## MoO2(CH3)Br* dissociation into MoO2Br* and CH3* on Mo(321)
optB88-vdW//rev-vdW-DF2 results
remark: this method puts whole depositions too far uphill
reaction energy E_rxn, non-interacting separate adsorbates: -0.75 eV

## the reaction cyclo[C(CHC)CCCHCHCH]* → CCHCHCHC(C)CHC* on Ru(0001)
RPBE//rev-vdW-DF2 results
remark: not checked against measurements
reaction energy E_rxn, non-interacting separate adsorbates: -0.10 eV

## reaction hfac* + O* → CF3C(O)CC(CF3)O* + OH* on Ir(211), hfac: hexafluoroacetylacetonate
optB88-vdW//rev-vdW-DF2 results
remark: not checked against measurements
reaction energy E_rxn, non-interacting separate adsorbates: 0.02 eV

## amorphous SiO2 with 4.1 OH per nm², reaction [C2H3O2]* + Ta(NMe2)5 → NMe2* + [C2H3O2]Ta(NMe2)4 (Ta(NMe2)5 = pentakis(dimethylamido)tantalum) at a full inhibitor layer of acetic acid (bound by AcOH + OH* → C2H3O2* + H2O; 3.4 per nm²), 1.45 nm² cell
HSE06-D3(BJ)//r²SCAN+rVV10 results
remark: not checked against measurements; one patch of a glass that a learned potential made; the slab has a lower form
reaction energy with the products still adsorbed, referenced to the separated reactants: -1.57 eV
overall energy change of reaction from isolated reactants to isolated products: -0.74 eV

## dissociation of adsorbed HN(CH3)2 into adsorbed CH3NHCH2 and H on Rh(111)
optB88-vdW//rev-vdW-DF2 results
remark: not checked against measurements
reaction energy E_rxn, non-interacting separate adsorbates: -0.07 eV

## the reaction CH2CCHC* → CH2CCC* + H* on Co/Si-terminated CoSi(100)
r²SCAN+rVV10//rev-vdW-DF2 results
remark: not checked against measurements; the slab's lower magnetic state isn't used
reaction energy E_rxn, non-interacting separate adsorbates: 0.57 eV

## bare W(110), reaction [S]* + AlMe2(OiPr) → Me* + [S]AlMe(OiPr)* (AlMe2(OiPr) = isopropoxodimethylaluminium) at a full inhibitor layer of butanethiol (bound by BuSH → C4H9* + S* + ½ H2; 2.7 per nm²), 1.48 nm² cell
rev-vdW-DF2//r²SCAN+rVV10 results
remark: not checked against measurements; the separated products may be too high
overall energy change of reaction from isolated reactants to isolated products: 4.05 eV

## reaction vtms* → Si(CH3)2(CHCH2)* + CH3* on Cu(111), vtms: vinyltrimethylsilane, SiC5H12
optB88-vdW//rev-vdW-DF2 results
remark: not checked against measurements
reaction energy E_rxn, non-interacting separate adsorbates: 0.47 eV